| Compound | Space group | Case | Functional | Remark | Result |
|---|---|---|---|---|---|
| Co(CO)3* dissociation into Co(CO)2* and CO* on Co(0001) | - | - | optB88-vdW//rev-vdW-DF2 | the same calculation in rev-vdW-DF2 missed its lab check; a ligand is bound by another atom than usual; the program warned about an electronic state | reaction barrier measured from the adsorbed reactant 0.18 eV |
| the gas-phase dissociation Sn(OH)(Me-amd)⁻ (rearranged) → Sn(Me-amd) + OH⁻ | - | Me-amd: N,N'-dimethylacetamidinato | ωB97M-V//ωB97X-D3(BJ) | not checked against measurements | fragmentation energy at 0 K 2.45 eV |
| amorphous InGaZnO_x (In/Ga/Zn molar ratio 1/3/2) | - | O atom (neighbours Ga at 1.84 Å (which has 4 O), Ga at 1.88 Å (3 O), Ga at 2.18 Å (5 O); 2.96 Å from the defect) at an O vacancy (charge +1; the missing O was bonded to 3 Ga; nearest metals Ga at 1.7 Å, Ga at 1.9 Å, Ga at 2.2 Å, Ga at 3.4 Å and Ga at 3.5 Å) | LAK on r²SCAN geometries | a learned potential made the glass; this form is never the stable one in HSE06 | s-like net spin within the atom's PAW radius 0.006 electrons; spin-up minus spin-down p occupancy of the atom's PAW sphere 0.088 electrons |
| pair of neutral Ar and Tl atoms in vacuum | - | lowest electronic state found, head-on collision, by centre-of-mass energy | scalar-relativistic PBE0 | not checked against measurements; lacks spin-orbit coupling, which matters here | distance of closest approach r0 at E = 1 eV 2.445 Å; distance of closest approach r0 at E = 3 eV 2.130 Å; distance of closest approach r0 at E = 10 eV 1.777 Å; distance of closest approach r0 at E = 30 eV 1.464 Å; distance of closest approach r0 at E = 100 eV 1.137 Å |
| Ta(NH2)I2 adsorbed on N-terminated ε-TaN(10-11) | - | - | rev-vdW-DF2 | some starts fell apart, so it may be short-lived | net QTAIM charge on the adsorbate -0.34 e; ΔΦ upon adsorption (1 adsorbate per 1.12 nm²) -0.04 eV; wavenumber of the stiffest harmonic adsorbate mode 3393 cm^-1 |
| monoclinic InGaZnO4 | P2/m, No. 10 | P-for-O substitution (PO), with its cations ordered, on the O site with 3 In + 1 Zn neighbours at a mean 2.12 Å, net spin 1 μB at charge +6 and 0 μB at charge +5 | r²SCAN | it has rearranged away from the named sites; one charge is never the lowest (negative U); an unsure charge correction; one charge would lose its carrier to a band; from an extrapolated curve; such barriers missed their lab check, and real ones can be far lower | Marcus activation energy for electron capture by the defect in charge state +6 0.65 eV; hole capture barrier from Marcus theory (initial charge state +5) 0.58 eV |
| clean Si(001) 2×1 surface terminated by two atomic layers of Ge | - | reaction SiHCl3(g) → SiHCl2* + Cl* (dissociative adsorption; the two halves go to the two atoms of one dimer) at whichever two nearby dimer atoms give the lowest path (bare Ge and bare Ge), 2.36 nm² cell | transition-state theory on r²SCAN+rVV10 | this method missed its lab check on barriers | log rate (base 10, s⁻¹ per free site) with the gas at 1 Torr as the initial state, at 400 °C 0.4; log rate (base 10, s⁻¹ per free site) with the gas at 1 Torr as the initial state, at 600 °C 0.5; log rate (base 10, s⁻¹ per free site) with the gas at 1 Torr as the initial state, at 800 °C 0.7; log rate (base 10, s⁻¹ per free site) with the gas at 1 Torr as the initial state, at 1000 °C 0.8; log10 k (s⁻¹) for barrier crossing from the adsorbed state, 400 °C 8.7; log10 k (s⁻¹) for barrier crossing from the adsorbed state, 600 °C 9.4 |
| pristine (0001) facet of α-phase Al2O3 | - | O atom (bonded to 2 H, and to Al of the surface) of intact adsorbed H2O, coverage 0.73 per nm² | HSE06 ΔSCF on r²SCAN+rVV10 geometries | not checked against measurements | O 1s chemical shift referenced to the oxygen atom bonded to 2 H in the free H2O molecule 1.15 eV |
| gaseous Zr(SiH3)(OMe)3 | - | name: trimethoxo(silyl)zirconium | ωB97M-V//ωB97X-D3(BJ) | - | change in cation energy upon geometry optimization from the neutral structure -0.72 eV |
| gaseous ZnH(SH) | - | name: hydrido(sulfanyl)zinc | binary-encounter-Bethe (BEB) theory on Hartree-Fock orbitals with an ωB97M-V threshold | not checked against measurements | peak electron-impact total ionization cross section (TICS) 7.34 Å²; electron energy at the ionization cross section maximum 66 eV |
| H elimination from cyclo[CCH2CHCHCHCH2CH2CH]* to give cyclo[CCHCH2CH2CHCHCHCH]* + H* on the Si-terminated (011) face of IrSi (b < a < c) | - | - | RPBE//rev-vdW-DF2 | not checked against measurements | ΔE_rxn (species adsorbed separately) 0.31 eV |
| aniline adsorbed on hydroxylated wurtzite ZnO(0001), with 5.6 bridging OH per nm² | - | coverage 0.92 per nm², intact | RPBE-D3//r²SCAN+rVV10 | not checked against measurements; the slab has an unscreened polarization field; a bond of the surface opens | adsorbate binding energy Eb (more negative = stronger binding) -1.69 eV |
| perovskite SrTiO3 with 1 Sr replaced by Ba in a supercell of 4 formula units | - | (001) film clamped to the lattice of SrVO3, space group Cmm2, pseudocubic axes a ≤ b, single domain at 0 K and fixed strain | GGA-PBEsol | the same calculation in r2SCAN+rVV10 missed its lab check; for one orientation of the dopants; the cell is polar, so this may be a frozen ferroelectric's response; omits the quantum motion that keeps real SrTiO3 non-polar | out-of-plane dielectric constant between fields of ±1 MV/cm 39.4; induced OOP polarization at 1 MV/cm (dielectrically stiffer sense) 3.35 μC/cm2; energy density ∫E dP on charging to 1 MV/cm in the stiffer of the two out-of-plane directions 1.67 J/cm³ |
| HfSi2 | Cmcm | randomly placed Hf vacancies, 5.9 per 100 lattice sites, or 18% of the Hf sites, atoms at rest, averaged over directions | PBEsol + Kubo-Greenwood | not checked against measurements | electrical resistivity in the T → 0 limit 129 μΩ cm; concentration-normalised residual resistivity of the defects 22 μΩ cm per % of sites |
| a free-standing (111) film of 5 cation layers cut from polar orthorhombic (Pca21) ZrO2 | - | polar axis c, at -1.5% biaxial strain, with 1 × (OH⁻ added on the positive face and H⁺ added on the negative face) per 44 Å² cell | r²SCAN on r²SCAN+rVV10 geometries | not checked against measurements | surface energy γ (mean of both faces, relative to the equally strained crystal and free H2O at 0 K) 0.87 J/m^2; energy relative to the bulk monoclinic (P21/c) phase without strain and free H2O at 0 K 316.5 meV per cation; energy of the equally strained parent crystal relative to the unstrained bulk monoclinic (P21/c) phase 74.2 meV per cation; total-energy change per pair of compensating surface charges, relative to the bare film, with H2O consumed (negative if favored) -2.324 eV |
| nitrogen-on-oxygen substitutional defect in amorphous indium-gallium-zinc oxide (In:Ga:Zn molar ratio of 2:1:2) | - | charge +1, as N bonded to an O, with O bonded to In at 2.20 Å, Zn at 2.34 Å, and N bonded to Zn at 1.87 Å, Ga at 1.88 Å, In at 2.16 Å | r²SCAN | a learned potential made the glass | O–N bond length 1.513 Å; highest local vibrational mode frequency of the defect (harmonic, frozen host) 791 cm^-1; Bader charge on that O atom -0.86 e; Bader charge on that N atom -0.92 e |
| GaMe3 adsorbed on Ge(100)-(2×1), with one H on each dimer atom | - | coverage 0.78 per nm², intact | RPBE-D3//r²SCAN+rVV10 | not checked against measurements; at best metastable, as a reacted form is lower in r2SCAN+rVV10 | adsorbate binding energy Eb (more negative = stronger binding) -0.43 eV |
| ClF3 adsorbed on bare CoSi2(111), ending in a Si-Co-Si trilayer | - | coverage 0.91 per nm², reacted: split into Cl (on Si) and 3 × F (on Si), 3 Cl-F bonds opened | r²SCAN+rVV10 | distant slab atoms move, so it may depend on the cell's size | nonlocal correlation contribution to the adsorption energy (dispersion) -0.39 eV |
| Si3Ge:B (P-4m2, [B] = 3.8×10²⁰ cm⁻³, 3.12% of Ge sites) | - | ordered alloy, periodic array of neutral dopants, at the undoped r2SCAN lattice, no spin-orbit coupling | LAK on r²SCAN geometries | not checked against measurements | rms hole–defect scattering matrix element of the dopant multiplied by supercell volume Ω, for q = 0.49 Å⁻¹ at 0.25 eV from the valence band maximum 16 eV Å³ |
| adsorbed AlClF2 on Al/Co-terminated CoAl(110) | - | - | rev-vdW-DF2 | this method missed its lab check on binding energies | adsorption Gibbs free energy ΔG_ads(T, p) at T = 200 °C and p = 10 Pa, harmonic approximation -0.71 eV; adsorption Gibbs free energy ΔG_ads(T, p) at T = 300 °C and p = 10 Pa, harmonic approximation -0.45 eV; adsorption Gibbs free energy ΔG_ads(T, p) at T = 400 °C and p = 10 Pa, harmonic approximation -0.19 eV |
| ionizing electron–ScCl2(NCO) collision in the gas phase that yields the ScCl2 cation, a neutral NCO fragment and 2 free electrons | - | - | CCSD(T)//ωB97X-D3(BJ) | not checked against measurements | thermodynamic threshold (T = 0 K) 12.53 eV |
| amorphous In-Ga-Zn oxide (In:Ga:Zn = 10:1:1) | - | O vacancy holding one H (charge 0; as H on metal; the missing O was bonded to 4 In; nearest metals In at 1.9 Å, In at 2.3 Å, Zn at 2.6 Å, In at 2.8 Å and In at 2.9 Å) | r²SCAN | not checked against measurements; a learned potential made the glass; it may ionize in a larger cell; this form is never the stable one in HSE06 | overall ESR hyperfine broadening from In, Ga and H nuclei (standard deviation σ) 319.6 mT; standard deviation of the complete electron paramagnetic resonance line shape from hyperfine coupling to all indium, gallium and hydrogen nuclei but the single largest contributor 143.9 mT; spin-density participation ratio normalised to a cell of about 180 atoms 0.052 |
| SiO2 (amorphous, 4.1 surface OH per nm²) | - | O atom (in a molecule with no bond to the surface; bonded to H and O; donating an H bond to O; one of 2 alike) of intact adsorbed H2O2, coverage 0.69 per nm² | PBEsol ΔSCF on r²SCAN+rVV10 geometries | not checked against measurements; one small patch, and a learned potential made the glass; the surface is metastable, as it has a lower form; less sure, as electrons probably drifted into a level that the hole pulls down | O 1s core-level shift (CLS) referenced to the O with H and O as bonded neighbors in isolated gas-phase H2O2 -0.98 eV |
| [TiF5(OH)]²⁻ dianion in the aqueous phase | - | octahedral, singlet | ωB97M-V/SMD//B3LYP-D4 with 12 explicit outer waters | - | total outer-water charge (IAO) -0.36 e |
| one As-for-Si substitution 3.1 Å deep in C54-type TiSi2(111) with Si termination | - | axes a < b < c | BEEF-vdW on rescaled rev-vdW-DF2 geometries | the same calculation in rev-vdW-DF2 missed its lab check on pure metals; the clean surface is partly reconstructed | E_form(As_Si) with respect to AsH3(g) − 3/2 H2(g) and solid Si -0.45 eV; seg. energy (ref. like site at depth 4.4 Å, negative favors this site) 0.03 eV |
| Ba-doped m-Hf0.5Zr0.5O2 (P21/c), 9.38 cat% Ba, with 4.69% compensating O vacancies | - | stress-free, one quasi-random Zr15Hf14Ba3O61 cell | r²SCAN+rVV10 | - | mean BEC of Ba 2.85 e; mean BEC of Hf 5.15 e; mean BEC of Zr 5.20 e; mean BEC of O -2.60 e |
| regular Ge-Ge bond near the GeO2/Ge(001) interface | - | 1.1 Å into the Ge from interface 1, total charge 0, reaction: Ge-Ge + H2 → Ge-H + H-Ge | r²SCAN | one path at one site in one model; the reactants have a lower arrangement; only H's modes are counted; not checked against measurements | ZPE correction to the forward barrier (H) -0.092 eV; ZPE(TS) − ZPE(initial state), D isotope -0.065 eV; zero-point energy correction to the reverse barrier for hydrogen -0.120 eV; ZPVE correction to the reverse reaction barrier with D -0.085 eV; ΔZPE of reaction for H 0.028 eV; zero-point vibrational energy (ZPVE) correction to the energy of reaction, deuterium case 0.020 eV |
| OH-containing amorphous SiO2 (OH/Si molar ratio 1/6, cell composition Si36O75H6) | - | reaction Si-OH + HF → Si-F + H2O of one molecule with one Si-OH bond, at one 1.61 Å bond picked as typical, with the attacked Si bonded to 4 O, and the leaving O to 1 H and 1 Si at an angle of 127° to the bond | transition-state theory on r²SCAN+rVV10 | not checked against measurements; the glass is a bond-switching model; the highest of 2 saddles; no tunnelling or back reaction | log10(A/s⁻¹) at 900 °C (ZPE term included in A) 11.9 |
| amorphous Ta2O5 with 4.7 OH per nm² | - | reaction O-H* + Hf(NMe2)4 → O-Hf(NMe2)3* + HNMe2 (Hf(NMe2)4 = tetrakis(dimethylamido)hafnium) at a full inhibitor layer of acetic acid (bound by AcOH + OH* → C2H3O2* + H2O; 3.9 per nm²), less one molecule per cell,, 1.27 nm² cell, gas at 10 Pa | transition-state theory on rev-vdW-DF2//r²SCAN+rVV10 | not checked against measurements; from a constrained structure, not a true saddle; one patch of a glass that a learned potential made; the separated products may be too high; the slab has a lower form; with estimated vibrations | log10 of the net rate per site in s⁻¹ at 150 °C, ignoring competing reactions 4.1; log10 of the net rate per site in s⁻¹ at 250 °C, ignoring competing reactions 3.5; log10 of the net rate per site in s⁻¹ at 350 °C, ignoring competing reactions 2.0 |
| reaction Mo((CH3)3CN)2(N(CH3)2)2* + H* → Mo((CH3)3CN)2(N(CH3)2)* + HN(CH3)2* on Mo/N-terminated β-Mo2N(001) | - | - | optB88-vdW//rev-vdW-DF2 | this method puts whole depositions too far uphill; the program warned about an electronic state | ΔE_rxn (species adsorbed separately) -0.10 eV |
| Ge-doped InP (F-43m, 7.3×10²⁰ cm⁻³, 3.7% of In sites substituted) | - | periodic array of neutral dopants, at the undoped r2SCAN+rVV10 lattice, no spin-orbit coupling | HSE06 on r²SCAN geometries | not checked against measurements | EF − E_CBM of the pure host at equal electron concentration with a homogeneous compensating background charge 1.020 eV |
| an isolated pair of neutral As and Rh atoms | - | lowest electronic state found, classical scattering by the repulsive part of the potential, by centre-of-mass energy | scalar-relativistic ωB97M-V | not checked against measurements | elastic momentum-transfer cross section Qm at 100 eV 4.37 Å²; elastic momentum-transfer cross section Qm at 300 eV 2.85 Å²; elastic momentum-transfer cross section Qm at 1000 eV 1.55 Å²; elastic momentum-transfer cross section Qm at 3000 eV 0.824 Å² |